First-principles data

Rb2HgSe2 in Ibam by HSE06 hybrid DFT → computed energy band gap 2.23 eV
CsK(BH4)2 in R-3m, no. 166 by r2SCAN meta-GGA → Vzz at the Cs nucleus -2.09 ×10²¹ V/m², electric field gradient asymmetry η at the cesium nucleus 0.00, unsigned quadrupole coupling constant (QCC) of Cs 0.174 MHz, highest nuclear quadrupole resonance frequency of cesium 0.037 MHz, Vzz at the K nucleus 0.028 ×10²¹ V/m², electric field gradient asymmetry η at the potassium nucleus 0.00
YCoSi in P4/nmm by r2SCAN meta-GGA → bulk modulus K 96 GPa
ThIr5 in P6/mmm by r2SCAN meta-GGA → reflectance at 450 nm 57 %, reflectance at 550 nm 64 %, reflectance at 633 nm 70 %, reflectance at 650 nm 70 %
Sr2Fe2Ge2N in C2/m, no. 12 by r2SCAN meta-GGA → Weiss constant θ -1450 K
K2Co(SeO4)2·6H2O in P21/c, no. 14 by HSE06 hybrid DFT → computed direct gap Eg^dir 4.68 eV
Cs3AcSb2O6 in P-3m1, no. 164 by r²SCAN+rVV10 → electron effective mass in the ab plane 1.0 mₑ, electron effective mass along c 7.9 mₑ
CsRbAu2ZrTe4 in P2, no. 3 by r²SCAN+rVV10 shifted to the HSE06 gap → refractive index n along [010] at λ = 589 nm 3.23, index of refraction along a at a wavelength of 589 nm 3.28, n(589 nm, E ⊥ ab) 3.32
β-HgCrO4 by r2SCAN meta-GGA → single-crystal elastic constant C11 117 GPa, single-crystal elastic constant C12 45.4 GPa, single-crystal elastic constant C13 50.5 GPa, single-crystal elastic constant C22 49.6 GPa, single-crystal elastic constant C23 32.5 GPa, single-crystal elastic constant C33 68.1 GPa
GaPSe2S2 in C2, no. 5 by r²SCAN+rVV10 shifted to the HSE06 gap → photon energy at which the direct absorption coefficient reaches 1 μm⁻¹ 3.44 eV, computed excess of the optical onset over the energy gap 0.79 eV, photon energy at which the direct absorption coefficient reaches 10 μm⁻¹ 3.73 eV, direct contribution to the absorption coefficient at 589 nm 0.00 per μm, ideal solar cell efficiency for a 0.5 μm thick absorber with direct absorption only 1.8 %
ScFe3B2 in P6/mmm, no. 191 by r2SCAN meta-GGA → site-projected magnetic moment of Sc -0.40 μ_B, site-projected magnetic moment of Fe 1.89 μ_B, site-projected magnetic moment of B -0.14 μ_B
Ni2MnGeO6 in R3, no. 146 by r²SCAN+U → unsigned quadrupole coupling constant (QCC) of Ge 10.2 MHz, highest nuclear quadrupole resonance frequency of germanium 1.71 MHz
CaPd2In2 in P21/m, no. 11 by r2SCAN meta-GGA → single-crystal elastic constant C46 -3.6 GPa
CrRu3Ga2 in P4/mmm by r2SCAN meta-GGA → average Bader volume of Cr 9.6 Å³, average Bader volume of Ru 16.3 Å³, average Bader volume of Ga 10.8 Å³
KBS2O8 in P4/ncc, no. 130 by r²SCAN shifted to the HSE06 gap → ordinary refractive index at 589 nm 1.59, nc(589 nm) 1.57
Ca2Cu2AsP in P-6m2, no. 187 by r2SCAN meta-GGA → Cu–As nearest-neighbor distance 2.36 Å, Cu–P nearest-neighbor distance 2.36 Å, Ca–Cu nearest-neighbor distance 3.06 Å
YCu2Ga3 in P6/mmm, no. 191 by r2SCAN meta-GGA → real permittivity ε′ at 633 nm -6.3, dielectric loss factor ε″ at 633 nm wavelength 36
KCrUO6 in P21/c by r²SCAN+U → conduction-band effective mass 40.00 mₑ
CaMgHgCl6 in P-31c by r²SCAN+rVV10 → Vzz at the Ca nucleus 0.034 ×10²¹ V/m², electric field gradient asymmetry η at the calcium nucleus 0.00, unsigned quadrupole coupling constant (QCC) of Ca 0.033 MHz, highest nuclear quadrupole resonance frequency of calcium 0.007 MHz, Vzz at the Mg nucleus -0.036 ×10²¹ V/m², electric field gradient asymmetry η at the magnesium nucleus 0.00
RbKUF6 in P-31c, no. 163 by HSE06 hybrid DFT → largest sphere-integrated U moment magnitude 1.66 μ_B
La2RuIn3 in P63/mmc, no. 194 by r2SCAN meta-GGA → plasma energy 2.50 eV, Fermi velocity vF (rms) 4.51 ×10⁵ m/s, interconnect figure of merit ρλ 37.2 ×10⁻¹⁶ Ω m², minimum plasma energy ħω_p 1.98 eV, plasma frequency along the direction where it is highest 2.72 eV, product of resistivity and electron mean free path along the most favourable axis 32.9 ×10⁻¹⁶ Ω m²
Cu2NiSn3S8 in R-3m, no. 166 by r2SCAN meta-GGA → splitting between the top valence band and the next same-spin band 0.01 eV
CdSnSbP in Cc, no. 9 by r²SCAN+rVV10 → E_form -0.09 eV per atom
MoNiB2 in P21/m, no. 11 by r2SCAN meta-GGA → molybdenum 4d density of states at the Fermi energy per eV per molybdenum atom 0.60, nickel 3d density of states at the Fermi energy per eV per nickel atom 0.25, boron 2p density of states at the Fermi energy per eV per boron atom 0.057
BaAuGe2 in Cmcm, no. 63 by r2SCAN meta-GGA → colour parameter L* 71, a* -5, b* (CIELAB color) 8, CIELAB chroma 9
ZnSnSbP in Cc by r²SCAN+rVV10 → Vzz at the Sb nucleus -27.6 ×10²¹ V/m², electric field gradient asymmetry η at the antimony nucleus 0.54, unsigned quadrupole coupling constant (QCC) of Sb 363 MHz, highest nuclear quadrupole resonance frequency of antimony 104 MHz, Vzz at the P nucleus -6.13 ×10²¹ V/m², electric field gradient asymmetry η at the phosphorus nucleus 0.78
Ag3Bi3MnSe8 in R-3m by r²SCAN+rVV10 → average QTAIM charge of Ag 0.41 e, average QTAIM charge of Bi 1.09 e, average QTAIM charge of Mn 1.20 e, average QTAIM charge of Se -0.71 e
Mg2Cr3O8 in P63mc by r²SCAN+U → computed energy band gap 0.58 eV
Ti6O2N in P-31m, no. 162 by r2SCAN meta-GGA → ρλ figure of merit along the worst transport axis 16.5 ×10⁻¹⁶ Ω m²
Mg8PtSn2 in Immm by r2SCAN meta-GGA → reflectance at 450 nm 71 %, reflectance at 550 nm 70 %, reflectance at 633 nm 66 %, reflectance at 650 nm 66 %
Li2Pb3NpSe6 in C2/m, no. 12 by r²SCAN+rVV10 → net spin moment 0.00 μ_B/atom
Ca5Ni3 in I4/mcm by r2SCAN meta-GGA → reflectance at 450 nm 53 %, reflectance at 550 nm 55 %, reflectance at 633 nm 59 %, reflectance at 650 nm 59 %